With rev-vdW-DF2, we obtain for adsorbed MoOBr2 on Mo(110) with preadsorbed C at 8.9 atoms/nm² (cell cross-section 1.12 nm^2) (remark: the surface itself rearranges; the layer rearranges into a higher form than its reference, and a lower one may exist; an adsorbed state may be short-lived; the layer has a lower arrangement that the search missed; may include a further rebuilding of the surface) a nearest-neighbor distance from adsorbate Mo to surface Mo of 2.49 Å, a shortest interfacial Br–Mo bond, adsorbate Br to surface Mo of 2.55 Å, a shortest interfacial O–Mo bond, adsorbate O to surface Mo of 1.84 Å, a longest intra-adsorbate Mo-Br bond length of 2.93 Å and a r(Mo–O) within the adsorbate of 2.09 Å.